DFT results

Calculations on Li3TiAl2O6 in #12 with DFT-PBEsol yield a mass per unit volume of 3.561 g/cc, a ⟨d_NN⟩ of 1.967 Å, a lattice parameter a of 4.976 Å, a cell parameter along the b axis of 8.615 Å, a lattice parameter c of 5.038 Å and a ∠(a, c) of the conventional cell of 109.2 degrees.
With DFT-PBE, we obtain for Y4Sc2AlInN8 in Pm a lattice parameter a of 5.779 Å, a cell parameter along the b axis of 3.344 Å, a lattice parameter c of 10.90 Å, a mass per unit volume of 5.606 g/cc, a ⟨d_NN⟩ of 2.289 Å and a ∠(a, c) of the conventional cell of 100.5 degrees.
Calculations on Ga2AlN3 in #156 (uniaxial strain ε = +3% along [11-20]) with DFT (LDA) yield a lattice parameter a of 3.126 Å, a lattice parameter c of 7.630 Å, a mass per unit volume of 5.256 g/cc, a ⟨d_NN⟩ of 1.906 Å, a minimum first-shell coordination distance d_min of Al of 1.879 Å and a maximum first-shell bond length around aluminum of 1.919 Å.
Calculations on a two-dimensional (2D) nanosheet of ordered Bi2Se1.5S1.5 with DFT-PBEsol yield a ⟨d_NN⟩ of 2.668 Å, a thickness between the outermost atoms of 3.396 Å, a lattice parameter a of 4.046 Å, a cell parameter along the b axis of 11.97 Å and a mean Bi-site bond distance (CN = 3) of 2.781 Å.
With hybrid DFT (HSE06), we obtain for Ti3Bi in P63/mmc a computed band gap of 0.0 eV. When Ti3Bi (phase not stated) is measured, the band gap is 0 eV (a metal, no gap).
Calculations on MnNiCl4 in #65 (+1.5% shear deformation between [001] and [010]) with PW91 yield a largest atomic spin magnetic moment of 4.189 μB, an E(ε) − E(0) of 0.388 meV per atom and a σ_shear of 0.416 GPa.
With r2SCAN+D3(BJ), we obtain for Ag3Bi2SbS6 in #164 (at a pressure of 1.5 GPa) a computed band gap of 0.4 eV.
Calculations on ordered Ga0.5Al0.5P in #156 with DFT-PBE yield a reciprocal of the direction-averaged inverse hole effective mass of 0.312 m_e.